When Os_Si in 4H-silicon carbide (4H polytype, charge -1, spin 1/2, on the hexagonal site of Si, about Cs symmetry, nucleus: C with 3 Si at 1.83 to 1.84 Å and 1 Os at 2.06 Å, 2.06 Å from the atom with the most spin) is calculated with DD-PBE0 on HSE06 geometries, the isotropic ¹³C hyperfine coupling constant is 5.34 MHz, the axial component b of the carbon-13 hyperfine tensor (A∥ = a + 2b) is 4.93 MHz and the local spin population from Voronoi analysis is 0.060 electrons.
We ran PBEsol on HSE06 geometries on Al on C's site next to interstitial C in C (Fd-3m) (charge -2, spin 1/2, about Cs symmetry, nucleus: C with 4 C at 1.44 to 1.58 Å, 2.22 Å from the atom with the most spin, mean of 2 alike) and found that its isotropic ¹³C hyperfine coupling constant is 68.1 MHz, its axial component b of the carbon-13 hyperfine tensor (A∥ = a + 2b) is 5.10 MHz and its local spin population from Voronoi analysis is 0.040 electrons.